First-principles data

We ran harmonic transition-state theory on optB88-vdW//rev-vdW-DF2 on the reaction Ru(EtCp)2* → Ru(EtCp)* + (EtCp)* on Ru(0001) precovered with 7.5 NH per nm² (1.59 nm² of surface per periodic cell) (remark: the same calculation in rev-vdW-DF2 missed its lab check on clean surfaces' barriers; a lower path, on which other bonds change too, may exist; the path may rise further; only an estimate, as no saddle converged; may be too fast, as any rise to the separated fragments isn't counted) and found that its log10 k$_{fwd}$ (s⁻¹) at 200 °C is -10.3, its log10 k$_{fwd}$ (s⁻¹) at 300 °C is -6.1, its log10 k$_{fwd}$ (s⁻¹) at 400 °C is -3.1 and its log10 of the reactive sticking probability at 300 °C, assuming no blocking by the layer is -12.8.
We ran r2SCAN-D4/SMD//B3LYP-D4 on the wet-etch step in which liquid water breaks the Si-C bond of Si(CH$_{2}$SiH$_{3}$)F$_{2}$-CH$_{2}$SiH$_{3}$ (cluster model for SiC or SiCO) (pure water, 3 explicit water molecules added, associative alternative to the lowest pathway identified) (remark: this method missed its lab check) and found that its overall free-energy barrier ΔG‡ (25 °C, largest climb from the reactants or any earlier minimum) is 154.1 kJ mol⁻¹.
When the reaction [C5H9O2]* + HfCp(NMe2)3 → NMe2* + [C5H9O2]Hf(C5H5)(NMe2)2 (HfCp(NMe2)3 = (cyclopentadienyl)tris(dimethylamido)hafnium) at a full inhibitor layer of pivalic acid (bound by tBuCOOH + OH* → C5H9O2* + H2O; 2.8 per nm²), less one molecule per cell, on OH-terminated amorphous SiO$_{2}$ (4.1 OH nm⁻²) (cell footprint 1.45 nm²) is calculated with r2SCAN+rVV10 (remark: not checked against measurements; one patch of a glass that a learned potential made; the slab has a lower form), the reaction energy to the adsorbed products, relative to the separated reactants is -1.63 eV and the net reaction energy with reactants and products at infinite separation is -0.59 eV.
We ran r2SCAN+rVV10 on the etch step *WOCl + *Cl → WOCl2(g) (the W is an adatom, and takes Cl from the terrace) on W(110) + 5.3 Cl nm⁻² (terrace) (simulation cell with a 1.13 nm² cross-section parallel to the surface) (remark: not checked against measurements) and found that its reaction energy with the adsorbed products as the final state is 0.68 eV and its ΔE$_{r}$ to the lowest-energy adsorbed product found is 0.16 eV.
We ran B2GP-PLYP-D3(BJ)//ωB97X-D3(BJ) on the gas-phase ion-pair formation e⁻ + InMe(PH3) → In(PH3)⁺ + CH3⁻ + e⁻ (remark: not checked against measurements) and found that its thermochemical threshold at 0 K is 7.38 eV.
We ran r2SCAN-D4//ωB97X-D3(BJ) on the gas-phase dissociative ionization e⁻ + ReO2(OMe) → ReO2⁺ + OCH3 + 2 e⁻ (remark: not checked against measurements; a ground state's spin is unsure) and found that its thermochemical threshold at 0 K is 13.88 eV.
We ran DD-r2SCAN on an interstitial Ti atom in diamond cubic silicon (lowest-energy structure taken separately for each charge) and found that its (0/+1) CTL above the VBM is 0.98 eV, its rate of change with pressure of E$_{T}$ − E$_{V}$ for the (+1/0) level is -20 meV/GPa and its pressure dependence of the (+1/0) level depth below E$_{C}$, d(E$_{C}$ − E$_{T}$)/dP is 3 meV/GPa. In experiments on Si (Fd-3m), the defect level above the valence band is 0.89 eV (for Ti, donor (0/+), interstitial).
We ran ωB97M-V//ωB97X-D3(BJ) on CF$_{3}$⁻ loss from Si(CF$_{3}$)$_{3}$⁻ to form Si(CF$_{3}$)$_{2}$ in the gas phase (remark: not checked against measurements) and found that its energy change on dissociation at 0 K is 4.10 eV.
When the (310) surface of CuAl in C2/m (outer planes as cut: Al/Cu/Al/Cu at depths of 0.0/0.3/0.7/0.9 Å, axes: 12.1 × 4.1 × 6.9 Å) is calculated with r2SCAN+rVV10//rev-vdW-DF2 (remark: not checked against measurements), the surface formation energy (at mid-range chemical potentials) is 1.85 J/m^2.
When LaAuGe in #186 (crystal structure from r2SCAN) is calculated with HSE06 + Boltzmann transport with a constant relaxation time (remark: the same calculation in r2SCAN missed its lab check on Hall coefficients for a constant mean free path; the mean Hall coefficient's sign depends on the scattering that is assumed; so anisotropic that a polycrystal's value can lie far from the mean), the 295 K ordinary Hall coeff. (low field, B along a, − for electrons, + for holes) is 98.1 ×10⁻¹⁰ m³/C, the ordinary weak-field Hall coefficient at 295 K with the field along the c axis (negative for electron-like carriers) is 114 ×10⁻¹⁰ m³/C and the ordinary R$_{H}$ at 295 K (low-field limit, directional average, negative if electron-like) is 104 ×10⁻¹⁰ m³/C.
When C_Pd in Pd(100) (site depth 1.9 Å) (optimized geometry has C off its nominal site) is calculated with r2SCAN+rVV10 on rescaled rev-vdW-DF2 geometries (remark: the same calculation in rev-vdW-DF2 missed its lab check on pure metals; metastable, as a structure with a displaced host atom lies lower), the formation energy of substitutional C at the Pd site with respect to CH$_{4}$(g) − 2 H$_{2}$(g) and Pd(s) is 2.11 eV and the segregation energy relative to the equivalent site 3.9 Å below the surface (negative if this site is favored) is -0.42 eV.
We ran LDA on SrTiO$_{3}$ (perovskite, 4 f.u. cell, 1 La in place of Sr, 1 Al in place of Ti) (lowest-energy arrangement identified, (001) epitaxial film, biaxial misfit strain +1%, P1, a$_{pc}$ ≤ b$_{pc}$) (remark: not checked against measurements; for one orientation of the dopants; the cell is polar, so this may be a frozen ferroelectric's response; omits the quantum motion that keeps real SrTiO3 non-polar; includes local shifts around the defects) and found that its ionic polarization P$_{ion}$ (nominal charges) is 3.3 μC/cm².